First-principles data

As measured, the interface of GaN with HfO2 has a valence band offset of 0.5 eV (GaN's edge is the higher, ALD film, XPS). As measured, the interface of HfO2 with GaN has a conduction band offset of 0.5 eV (in size). We ran r2SCAN+rVV10 with HSE06 band edges on cubic HfO2 (111) covered by hexagonal GaN (10-10) and found that its valence band step from HfO2 to GaN is 1.48 eV and its conduction band step from HfO2 to GaN is -0.752 eV.

When Cu2CdSiS4 (010) with a δ-NbN (100) overlayer is calculated with r2SCAN+rVV10 (remark: this method failed a lab check: work of separation), the ideal work of separation (W_sep) is 0.736 J/m2.

We ran r2SCAN+rVV10 with HSE06 band edges on AlP (110) covered by ScVO4 (101) and found that its valence band step from AlP to ScVO4 is -2.77 eV and its conduction band step from AlP to ScVO4 is -0.894 eV.

When C2/c Y2MoO6(100) on I-42m Cu2ZnGeSe4(001) is calculated with r2SCAN+rVV10, the ideal work of separation (W_sep) is 0.530 J/m2, the shortest interatomic distance across the interface is 2.00 angstrom and the interface dipole potential is -0.364 eV.

We ran r2SCAN+rVV10 with HSE06 band edges on a W (110) coating on ZrO2 (100) (polar orthorhombic hafnia type) and found that its n-SBH is 1.41 eV.

When ThOS (001) with a CuScS2 (11-20) overlayer is calculated with r2SCAN+rVV10, the ideal work of separation (W_sep) is 0.486 J/m2, the shortest interatomic distance across the interface is 2.41 angstrom and the interface dipole potential is -0.124 eV.

We ran r2SCAN+rVV10 on monoclinic strontium lanthanum nitride (SrLaN4) in C2, no. 5 and found that its r2SCAN+rVV10 work of adhesion Wad with Cu(111) is 1.34 J/m2.

When SrY2O4 (001) with a BaTe (100) overlayer is calculated with r2SCAN+rVV10, the ideal work of separation (W_sep) is 0.718 J/m2, the shortest interatomic distance across the interface is 2.70 angstrom and the interface dipole potential is -0.00885 eV.

We ran r2SCAN+rVV10 with HSE06 band edges on Ca2PI (0001) covered by Ba2HfS4 (101) and found that its valence band step from Ca2PI to Ba2HfS4 is -0.501 eV and its conduction band step from Ca2PI to Ba2HfS4 is -1.20 eV.

We ran r2SCAN+rVV10 with HSE06 band edges on Pt (100) on Li3TaO4 (001) (remark: this method failed a lab check: a barrier's change between two metals on one substrate) and found that its n-SBH is 2.74 eV and its p-SBH is 3.41 eV.

When La3TaO7 (100) with an Al (111) overlayer, coincidence cell 3 is calculated with r2SCAN+rVV10, the shortest interatomic distance across the interface is 1.70 angstrom and the interface dipole potential is 1.95 eV.

We ran r2SCAN+rVV10 on Y3Ge5 (010) with a BaAg5 (10-10) overlayer and found that its ideal work of separation (W_sep) is 1.58 J/m2, its shortest interatomic distance across the interface is 2.53 angstrom and its work function difference (BaAg5 minus Y3Ge5) is 0.467 eV.